Computed values

Task: estimate the LDA result for LaLi3As2 (P-3m1, No. 164) (remark: doubtful: it includes the strain energy of another functional's geometry).
Answer: formation energy -1.05 eV per atom